| compound | symmetry | case | method | remark | result | lab value |
|---|---|---|---|---|---|---|
| W$_{3}$MoS$_{8}$ | Pmm2, No. 25 | neutral Mo on the S site (Mo$_{\mathrm{S}}$) (site 3 of 4), pure-element reservoirs, 24-atom supercell | PBE | doubtful: it includes the strain energy of another functional's geometry | formation energy E$_{f}$ 5.07 eV | - |
| NiCu5 | C2/m | (100) surface, 11.4 Å film | PBE | - | work function φ 4.49 eV | - |
| GaS | - | Pb substituting for Ga (Pb$_{\mathrm{Ga}}$) in a sheet, 1/18 substitution | HSE06 | doubtful | ionization energy 4.87 eV | - |
| TiSTe | - | neutral Te on the Ti site (Te$_{\mathrm{Ti}}$) in a sheet, 36-atom simulation cell, biaxially strained in-plane by +3% | AM05 | doubtful | ionization energy 4.81 eV | - |
| Hg$_{4}$SeTe$_{3}$ | Pmm2, No. 25 | - | LDA | - | calculated E$_{gap}$ 0.00 eV | - |
| diamond-cubic Ge | - | - | Tersoff (force field) | - | Hill-averaged shear modulus G$_{H}$ 58.05 GPa; isotropic Young's modulus in the Voigt–Reuss–Hill (VRH) scheme 138.7 GPa; C11 138.5 GPa; C12 44.43 GPa; C44 66.82 GPa; Voigt-Reuss-Hill Poisson ratio ν$_{VRH}$ 0.195 | shear modulus = 54.8 GPa, Young's modulus = 133 GPa (single crystal, 298 K, whisker, along its axis), C11 = 128.53 GPa (single crystal, 293 K, high purity), C12 = 47.9 GPa (diamond, single crystal), C44 = 67.1 GPa (single crystal, 298 K), Poisson's ratio = 0.28 |
| cubic SrF$_{2}$ | - | S substituting for F (S$_{\mathrm{F}}$), 1/16 substitution | LDA | doubtful: it includes the strain energy of another functional's geometry | substitution energy E$_{sub}$ 7.54 eV | - |
| GeSiO4 | Cmmm | Al substituting for Si, 1 in 8 | PBEsol | doubtful: it includes the strain energy of another functional's geometry | substitution energy E$_{sub}$ 0.88 eV | - |
| karrooite (MgTi$_{2}$O$_{5}$) | Cmcm, No. 63 | (001) surface, 15.0 Å slab | PW91 | - | ionization energy 6.11 eV | - |
| zabuyelite (Li$_{2}$CO$_{3}$) | C2/c, No. 15 | (001) surface, 11.2 Å slab | PBE0@PBE | - | electron affinity χ 0.35 eV | - |
| 3R-NbS2 | R3m | sheet, 1 layer | MS2 | - | electronic DOS in a window of about ±0.2 eV centered on the Fermi energy 0.854 states/eV per atom | - |
| TaNbGa$_{6}$ | C2/m, No. 12 | - | PBE | - | lowest ω$_{opt}$(Γ) (< 0 if imaginary) 82.81 cm^-1 | - |